{"compound": "OH-containing amorphous SiO₂ (OH/Si molar ratio 1/6, cell composition Si₃₆O₇₅H₆)", "system": "reaction Si-O + HCl → Si-Cl + H-O of one molecule with one Si-O bond, single 1.61 Å bond picked for low TS energy, attacked Si 4-fold coordinated by O, leaving O 2-fold coordinated by Si, bond angle at that O 140°", "method": "r2SCAN on r2SCAN+rVV10 geometries", "remark": "not checked against measurements; the glass is a bond-switching model", "insertion energy of the intact molecule from the gas phase to a site beside the bond in the empty glass [eV]": -0.22}
{"compound": "hydrogenated amorphous SiCN with 39 atomic percent hydrogen (simulated as Si₃₆N₂₂C₂₈H₅₄)", "system": "reaction Si-H + NH3 → Si-NH2 + H2 of one molecule with one Si-H bond, at one 1.49 Å bond picked for a low product, with the attacked Si bonded to 1 H, 2 N and 1 C, and the leaving H to 1 Si", "method": "r2SCAN on r2SCAN+rVV10 geometries", "remark": "not checked against measurements; the glass is a bond-switching model", "insertion energy of the intact molecule from the gas phase to a site beside the bond in the empty glass [eV]": -0.05}
{"compound": "hydrogenated amorphous SiCN with 21 atomic percent hydrogen (simulated as Si₄₆N₃₂C₂₆H₂₈)", "system": "reaction Si-N + NH3 → Si-NH2 + H-N of one molecule with one Si-N bond, Si–N scission at a site chosen as representative, 1.73 Å bond, target Si bound to 1 H, 2 N and 1 C, leaving-group N shared by 3 Si with its other bonds at 123° and 126° to the cleaved one", "method": "rev-vdW-DF2 on r2SCAN+rVV10 geometries", "remark": "not checked against measurements; the glass is a bond-switching model; other bonds change too; this glass's gap and easiest reactions may be those of defects", "insertion energy of the intact molecule from the gas phase to a site beside the bond in the empty glass [eV]": 1.80}
{"compound": "compacted amorphous SiO₂", "system": "reaction Si-O + HF → Si-F + H-O of one molecule with one Si-O bond, one typical bond, r = 1.63 Å, θ(Si–O–Si) = 131°, nearest neighbors of attacked Si: 4 O, of leaving O: 2 Si", "method": "r2SCAN on r2SCAN+rVV10 geometries", "remark": "not checked against measurements; the glass is a bond-switching model", "insertion energy of the intact molecule from the gas phase to a site beside the bond in the empty glass [eV]": -0.24}
{"compound": "amorphous silicon oxycarbide with 9% C and no H (modelled as Si42C10O64)", "system": "reaction Si-C + H2O → Si-OH + H-C of one molecule with one Si-C bond, at one 1.94 Å bond picked for a low transition state, with the attacked Si bonded to 3 O and 1 C, and the leaving C to 4 Si at angles of 106°, 110° and 114° to the bond", "method": "r2SCAN+rVV10", "remark": "not checked against measurements; the glass is a bond-switching model", "insertion energy of the intact molecule from the gas phase to a site beside the bond in the empty glass [eV]": -0.60}
{"compound": "hydrogenated amorphous silicon nitride (SiN:H) with 20% H (modelled as Si44N62H26)", "system": "reaction Si-H + H2O → Si-OH + H2 of one molecule with one Si-H bond, at one 1.49 Å bond picked for a low transition state, with the attacked Si bonded to 1 H and 3 N, and the leaving H to 1 Si", "method": "r2SCAN+rVV10", "remark": "not checked against measurements; the glass is a bond-switching model", "insertion energy of the intact molecule from the gas phase to a site beside the bond in the empty glass [eV]": 0.11}
{"compound": "organosilicate glass (SiCOH) with two methyl groups to three Si (modelled as Si27C18O45H54)", "system": "reaction Si-CH3 + CH3OH → Si-OCH3 + CH4 of one molecule with one Si-CH3 bond, at one 1.83 Å bond picked for a low transition state, with the attacked Si bonded to 3 O and 1 C, and the leaving C to 3 H and 1 Si at angles of 111°, 111° and 111° to the bond", "method": "rev-vdW-DF2 on r2SCAN+rVV10 geometries", "remark": "not checked against measurements; the glass is a bond-switching model", "insertion energy of the intact molecule from the gas phase to a site beside the bond in the empty glass [eV]": -0.46}
{"compound": "amorphous MgSiO3", "system": "reaction Si-O + HF → Si-F + H-O of one molecule with one Si-O bond, at one 1.61 Å bond picked as typical, with the attacked Si bonded to 4 O, and the leaving O to 2 Si and 1 Mg at angles of 126° and 130° to the bond", "method": "PBE0-D3(BJ) on r2SCAN+rVV10 geometries", "remark": "not checked against measurements; a learned potential made the glass; other bonds change too; the search is unsure in glasses with a metal", "insertion energy of the intact molecule from the gas phase to a site beside the bond in the empty glass [eV]": -0.10}
{"compound": "Si₃₂C₁₆O₄₈H₃₂ model of organosilicate glass (SiCOH) in which one bridge in four is CH₂", "system": "reaction Si-O + H2O → Si-OH + H-O of one molecule with one Si-O bond, one bond chosen as representative, 1.63 Å long, coordination 2 O + 2 C at the attacked Si and 2 Si at the leaving O, angle at that O 145°", "method": "PBE0-D3(BJ) on r2SCAN+rVV10 geometries", "remark": "not checked against measurements; the glass is a bond-switching model", "insertion energy of the intact molecule from the gas phase to a site beside the bond in the empty glass [eV]": -0.50}
{"compound": "Si₄₄O₆₆ model of amorphous SiOₓ with x = 1.5", "system": "reaction Si-O + HF → Si-F + H-O of one molecule with one Si-O bond, one typical bond, r = 1.64 Å, θ(Si–O–Si) = 124°, nearest neighbors of attacked Si: 4 O, of leaving O: 2 Si", "method": "r2SCAN on r2SCAN+rVV10 geometries", "remark": "not checked against measurements; the glass is a bond-switching model", "insertion energy of the intact molecule from the gas phase to a site beside the bond in the empty glass [eV]": -0.39}
{"compound": "a-Zr₂Al₂O₇", "system": "reaction Al-O + NH3 → Al-NH2 + H-O of one molecule with one Al-O bond, one representative site: d(Al–O) = 1.85 Å, attacked Al neighbors 6 O, leaving O neighbors 2 Al + 1 Zr, ∠Al–O–X = 111°, 114° from this bond", "method": "r2SCAN on r2SCAN+rVV10 geometries", "remark": "not checked against measurements; a learned potential made the glass; other bonds change too; the search is unsure in glasses with a metal", "insertion energy of the intact molecule from the gas phase to a site beside the bond in the empty glass [eV]": 2.60}
{"compound": "Si₂₈B₂₄N₅₄C₈H₁₀ model of amorphous SiBCN with 8 at.% hydrogen", "system": "reaction B-N + NH3 → B-NH2 + H-N of one molecule with one B-N bond, at one 1.51 Å bond selected for low product energy, attacked B coordinated by 3 N, leaving N by 1 B and 2 Si, its other bonds at 96° and 105° to the breaking bond", "method": "r2SCAN+rVV10", "remark": "not checked against measurements; the glass is a bond-switching model; this glass's gap and easiest reactions may be those of defects", "insertion energy of the intact molecule from the gas phase to a site beside the bond in the empty glass [eV]": -0.66}
{"compound": "borophosphosilicate glass with three B and two P to 14 Si (modelled as Si28B6P4O75)", "system": "reaction P-O + NH3 → P-NH2 + H-O of one molecule with one P-O bond, at one 1.56 Å bond picked as typical, with the attacked P bonded to 4 O, and the leaving O to 1 P and 1 Si at an angle of 151° to the bond", "method": "r2SCAN on r2SCAN+rVV10 geometries", "remark": "not checked against measurements; the glass is a bond-switching model", "insertion energy of the intact molecule from the gas phase to a site beside the bond in the empty glass [eV]": -0.13}
{"compound": "amorphous hydrogenated silicon carbide (a-SiC:H) containing 42 at.% hydrogen (Si₄₀C₄₄H₆₀ model)", "system": "reaction Si-C + NH3 → Si-NH2 + H-C of one molecule with one Si-C bond, at a representative 1.91 Å Si–C bond, with the attacked Si coordinated by 4 C, and the leaving C by 1 H and 3 Si at 107°, 111° and 115° to that bond", "method": "PBE0-D3(BJ) on r2SCAN+rVV10 geometries", "remark": "not checked against measurements; the glass is a bond-switching model", "insertion energy of the intact molecule from the gas phase to a site beside the bond in the empty glass [eV]": 1.84}
{"compound": "fluorine-doped silicate glass (SiOF) with 7 at% F (Si₃₆F₈O₆₈ supercell)", "system": "reaction Si-F + HCl → Si-Cl + HF of one molecule with one Si-F bond, one representative site, reacting bond 1.58 Å, attacked Si coordinated by F (1.58 Å) and 3 O (1.60, 1.60, 1.62 Å), leaving F by 1 Si", "method": "r2SCAN+rVV10", "remark": "not checked against measurements; the glass is a bond-switching model", "insertion energy of the intact molecule from the gas phase to a site beside the bond in the empty glass [eV]": -0.44}
{"compound": "a-Al₂SiO₅", "system": "reaction Al-O + HF → Al-F + H-O of one molecule with one Al-O bond, for a single site chosen for its low-energy transition state, bond length 1.72 Å, the Al under attack bound to 4 O and the departing O to 1 Si and 1 Al at 121° to that bond", "method": "PBE0-D3(BJ) on r2SCAN+rVV10 geometries", "remark": "not checked against measurements; a learned potential made the glass; the search is unsure in glasses with a metal", "insertion energy of the intact molecule from the gas phase to a site beside the bond in the empty glass [eV]": -0.45}